DFT results

Calculations on monoclinic In2Te2Se (Cc, monoclinic) with r²SCAN yield a lattice thermal conductivity in its best direction at 300 K by the Boltzmann equation in r2SCAN of 2.22 W/(m K).

With r²SCAN+rVV10, we obtain for stannite-type CdCu2SiTe4 a lattice thermal conductivity in its best direction at 300 K by the Boltzmann equation in r2SCAN of 5.37 W/(m K).

Calculations on tetragonal SnZn2GeAs4 (I-4, tetragonal) with r²SCAN yield a lattice thermal conductivity in its best direction at 300 K by the Boltzmann equation in r2SCAN of 16.18 W/(m K).

With r²SCAN+rVV10, we obtain for Cu2O (Pn-3m) a lattice thermal conductivity in its best direction at 300 K by the Boltzmann equation in r2SCAN of 3.48 W/(m K).